When the etch step (*C)3CH + HCl(g) → (*C)2CHCl + *CH (HCl breaking the C-C back bond) on H-terminated diamond(111) with a single H on every uppermost C atom (computational cell spanning 0.88 nm² in the surface plane) is calculated with HSE06-D3(BJ)//r²SCAN+rVV10 (remark: not checked against measurements), the E$_{ads}$ of the reactant (negative if bound) is -0.16 eV.
We ran r²SCAN+rVV10 on the reaction CCTBA → CO* + C11H10Co2O5* (dissociative adsorption) on adsorbate-free Ru(0001) (cell cross-section 1.01 nm² parallel to the surface) (remark: not checked against measurements) and found that its reactant adsorption energy (negative if bound) is -0.92 eV, its reaction energy ΔE, separated reactants → product is -3.91 eV and its reaction energy at the most stable site found, from separated reactants to product is -6.70 eV.
We ran RPBE//r²SCAN+rVV10 on the reaction SnH4(g) → SnH3* + H* (dissociative adsorption) at the two atoms of the upper terrace's last dimer (bare Si and bare Si) on clean stepped Si(001)-2×1 with rebonded SB steps (cell cross-section 4.73 nm² parallel to the surface) (remark: not checked against measurements; a structure isn't fully relaxed; the steps were kept buckled, though a level form with spins is lower in some methods; the surface has already gained unpaired spins) and found that its reactant adsorption energy (negative if bound) is -0.06 eV.
We ran r²SCAN+rVV10 on the ligand transfer F* + Si(CH3)3(NMe2) → NMe2* + SiF(CH3)3, which hands NMe2 to a top Al atom (originally bonded to 4 F and 2 O) on amorphous AlOF (a-AlOF) (simulation cell with a 1.39 nm² cross-section parallel to the surface) (remark: not checked against measurements; one site of one small amorphous model; the starting site has a lower form) and found that its reactant adsorption energy before reaction (negative means binding) is -0.74 eV, its ΔE$_{rxn}$ (separated reactants → separated products) is -0.36 eV, its energy of reaction from the isolated reactants to the adsorbed products, without desorption is -1.54 eV and its energy change on desorption of the gaseous product is 1.18 eV.
We ran HSE06-D3(BJ)//r²SCAN+rVV10 with a CCSD(T) cluster correction on the reaction O-Si(OH)(OEt)2* + H2O → O-Si(OH)2(OEt)* + EtOH (co-reactant's ligand exchange; following O-H* + Si(OEt)4 → O-Si(OEt)3* + EtOH and then O-Si(OEt)3* + H2O → O-Si(OH)(OEt)2* + EtOH; the grafted Si is bonded to one O of the surface) on α-cristobalite SiO$_{2}$(101) at a hydroxyl coverage of 4.9 nm⁻² (one OH per silanol Si) (calculated in a cell of 1.63 square nanometers) (remark: not checked against measurements) and found that its E$_{ads}$ before reaction (negative = bound) is -0.74 eV, its ΔE$_{rxn}$ (separated reactants → separated products) is 0.32 eV, its E(adsorbed products before desorption) − E(separated reactants) is -0.64 eV and its energy required to desorb the gaseous product is 0.96 eV.
We ran HSE06-D3(BJ)//r²SCAN+rVV10 on the ligand transfer F* + SiBr4 → Br* + SiFBr3, which hands Br to a top Mg atom (originally bonded to 5 F) on (110) MgF$_{2}$ (simulation cell with a 1.58 nm² cross-section parallel to the surface) (remark: not checked against measurements) and found that its reactant adsorption energy before reaction (negative means binding) is -0.92 eV and its energy of reaction from the isolated reactants to the adsorbed products, without desorption is -0.75 eV.
When the reaction O-H* + Ti(NMe2)4 → O-Ti(NMe2)3* + HNMe2 (first ligand exchange) on monoclinic ZrO$_{2}$(-111) with a hydroxylated surface: terminal OH 2.3 nm⁻², bridging OH 2.3 nm⁻², H$_{2}$O 2.3 nm⁻² (cell cross-section 1.33 nm² parallel to the surface) is calculated with rev-vdW-DF2//r²SCAN+rVV10 (remark: not checked against measurements), the reactant adsorption energy (negative if bound) is -0.82 eV, the ΔE$_{rxn}$ from the separated reactants to the separated products is -1.07 eV, the reaction energy from separated reactants to separated products, best site found is -1.76 eV, the energy of reaction from isolated reactants to adsorbed products, before any product desorbs is -1.07 eV and the ΔE$_{des}$ of the gaseous product is 0.00 eV.
When the reaction N2H4 → NHNH2* + H* (dissociative adsorption) on adsorbate-free Ti(0001) (cell cross-section 1.19 nm² parallel to the surface) is calculated with r²SCAN+rVV10 (remark: not checked against measurements; may bind too weakly, as it quenches the slab's magnetism in r2SCAN+rVV10; r2SCAN+rVV10's magnetism here may be an artefact), the reactant adsorption energy (negative if bound) is -1.41 eV.